DFT results

platinum zinc tin antimonide (Pt₃Zn₃SnSb) (space group Pmm2), biaxially strained by +0.75% in the (100) plane by DFT-PBE -> lattice constant a 4.826 Å, lattice constant b 6.191 Å, lattice constant c 4.689 Å, density 12.11 g/cm³, mean distance to the nearest neighbour 2.687 Å, shortest distance from Sb to its first shell of neighbours 2.709 Å
In₂Ga₂SSe₃ (space group P3m1), biaxially strained by -1% in the (0001) plane by PBE+D3(BJ) -> lattice constant a 3.803 Å, density 5.171 g/cm³, mean distance to the nearest neighbour 2.530 Å, shortest distance from Se to its first shell of neighbours 2.488 Å, longest distance from Se to its first shell of neighbours 2.611 Å